First-principles data

Q: What does r²SCAN+rVV10 give for P-3m1 HfSe2(0001) on Pnma MoO3(100)?
A: The work of separation W_sep is 0.179 J/m^2, the shortest film–substrate distance is 3.06 Å and the interfacial dipole is -0.716 eV.

Task: estimate the r²SCAN+rVV10 with HSE06 band edges result for Fd-3m ScNi2(110) on F-43m CdTe(110) (remark: this method failed a lab check: a barrier's change between two metals on one substrate).
Answer: Schottky barrier height for electrons 0.117 eV and Schottky barrier height for holes 1.17 eV

Task: estimate the r²SCAN+rVV10 result for the cubic TiN (100)/orthorhombic BeSiN2 (100) interface (remark: this method failed a lab check: work of separation).
Answer: work of separation W_sep 1.96 J/m^2

Q: What does r²SCAN+rVV10 with HSE06 band edges give for arsenene/BiI3 bilayer (remark: this method failed a lab check: barrier for holes)?
A: The valence-band offset (BiI3 minus arsenene) is -1.13 eV.

Q: What does r²SCAN+rVV10 give for Os (0001)/valentinite-structured Sb2O3 (100) (remark: this method failed a lab check: a work of adhesion's change between two substrates)?
A: The work of separation W_sep is 0.870 J/m^2, the work of adhesion (limited to the metal's work of cohesion) is 0.867 J/m^2 and the wetting angle is 140 degrees.

Task: estimate the r²SCAN+rVV10 result for Im-3m Nb(111) on P-3m1 BaMg2Bi2(0001) (remark: this method failed a lab check: work of separation).
Answer: work of separation W_sep 2.42 J/m^2

Q: What does r²SCAN+rVV10 give for the monoclinic Ta2Se3 (10-1)/tetragonal WSi2 (001) interface?
A: The work of separation W_sep is 0.919 J/m^2, the shortest film–substrate distance is 2.46 Å and the work function of Ta2Se3 minus that of WSi2 is -0.0581 eV.

Task: estimate the r²SCAN+rVV10 with HSE06 band edges result for monolayer ZrNCl on Rh(111) (remark: this method failed a lab check: a barrier's change between two contacts, against spectra).
Answer: Schottky barrier height for electrons 0.190 eV and Schottky barrier height for holes 2.69 eV

Q: What does r²SCAN+rVV10 give for the tetragonal SrO2 (001)/tetragonal Ba2SnO4 (001) interface?
A: The work of separation W_sep is 0.550 J/m^2, the shortest film–substrate distance is 2.53 Å and the interfacial dipole is 0.317 eV.

Task: estimate the r²SCAN+rVV10 result for WTeSe/MgAl2Se4 bilayer.
Answer: adhesion energy 14.3 meV/Å^2, interlayer spacing 3.56 Å and interfacial dipole 0.0806 eV

Task: estimate the r²SCAN+rVV10 result for the hexagonal C (0001)/rhombohedral MgPdF6 (21-3-2) interface, lattice match 2.
Answer: shortest film–substrate distance 2.66 Å and interfacial dipole -3.45 eV

Task: estimate the r²SCAN+rVV10 result for the PdBi2/1L-SnS2 contact.
Answer: unrelaxed W_sep 0.414 J/m^2, interfacial spacing 3.20 Å, work function Φ of the contact 3.82 eV and change in E_vac after adding the 2D layer 1.32 eV

Task: estimate the r²SCAN+rVV10 result for AgMg (110)/Al-terminated 211 MAX-structured Ti2AlC (0001).
Answer: work of separation W_sep 2.00 J/m^2, work of adhesion (limited to the metal's work of cohesion) 2.00 J/m^2, wetting angle 33.3 degrees and interfacial separation 2.29 Å

Task: estimate the r²SCAN with HSE06 band edges result for Tb/AlGaAs2 (110) (remark: this method failed a lab check: a barrier's change between two contacts on one III–V crystal; this method failed a lab check: a barrier's change between two nitrides or other such compounds on Si or Ge; 4f levels left out).
Answer: Schottky barrier height for electrons 0.660 eV and Schottky barrier height for holes 1.08 eV

Q: What does r²SCAN+rVV10 give for Fm-3m Au(100) on Fm-3m NiO(100)?
A: The shortest film–substrate distance is 2.59 Å and the interfacial dipole is 1.09 eV.

Q: What does r2SCAN meta-GGA give for the MnRh–Al2O3 interface (remark: a learned potential made the glass)?
A: The vacuum work function of the separated metal slab is 4.52 eV and the rigid work of separation is 1.48 J/m^2.

Task: estimate the r²SCAN+rVV10 result for the anti-Ruddlesden-Popper Ca4P2O (001)/trigonal SiO2 (01-11) interface.
Answer: shortest film–substrate distance 2.10 Å

Task: estimate the r²SCAN+rVV10 result for P4/mbm Mo3B2(110) on Fd-3m ZrMo2(110).
Answer: work of separation W_sep 5.60 J/m^2, shortest film–substrate distance 2.21 Å and work function of Mo3B2 minus that of ZrMo2 1.23 eV

Q: What does r²SCAN+rVV10 with HSE06 band edges give for Cr(110) on ZrO2(100) (polar orthorhombic hafnia structure)?
A: The Schottky barrier height for electrons is 1.28 eV.

Q: What does HSE06+SOC give for the In0.1875Al0.125Ga0.6875As/In0.5Al0.3125Ga0.1875As0.8125P0.1875 interface on GaAs(001)?
A: The conduction-band offset (In0.5Al0.3125Ga0.1875As0.8125P0.1875 minus In0.1875Al0.125Ga0.6875As) is 0.0512 eV, the valence-band offset (In0.1875Al0.125Ga0.6875As minus In0.5Al0.3125Ga0.1875As0.8125P0.1875) is 0.114 eV, the calculated Eg(In0.1875Al0.125Ga0.6875As) is 1.23 eV and the calculated Eg(In0.5Al0.3125Ga0.1875As0.8125P0.1875) is 1.39 eV.

Q: What does r²SCAN+rVV10 with HSE06 band edges give for monoclinic LaNbO4 (110) with a hexagonal ZnO (10-10) overlayer, lattice match 2?
A: The valence-band offset (ZnO minus LaNbO4) is 0.557 eV and the conduction-band offset (ZnO minus LaNbO4) is -2.18 eV.

Q: What does r²SCAN+rVV10 give for the α-Ta (110)/orthorhombic LiB3O5 (100) interface (remark: this method failed a lab check: work of separation)?
A: The work of separation W_sep is 1.20 J/m^2.

Task: estimate the r²SCAN+rVV10 with HSE06 band edges result for hexagonal Si3N4 (10-10) with a cubic MgSe (100) overlayer.
Answer: valence-band offset (MgSe minus Si3N4) 0.785 eV and conduction-band offset (MgSe minus Si3N4) -2.47 eV

Q: What does r²SCAN+rVV10 give for Ca (111)/anti-CdI2-structured Ta2C (0001)?
A: The work of separation W_sep is 2.22 J/m^2, the work of adhesion (limited to the metal's work of cohesion) is 1.12 J/m^2, the wetting angle is 0 degrees and the interfacial separation is 2.88 Å.